compound & system & method & remark & undoped-host L-valley offset EL − Ec [eV] & conduction band energy at the Γ point with respect to the CBM in the pristine host [eV] \\
\hline
bulk AlSb (F-43m) in which 3.12% of the aluminum sites are occupied by tin (impurity density 5.4×10²⁰ cm⁻³) & neutral dopants in a periodic supercell, lattice constants fixed at the undoped r2SCAN+rVV10 values, without SOC & r²SCAN & not checked against measurements; its carriers are neither clearly free nor bound & 0.229 & 0.626 \\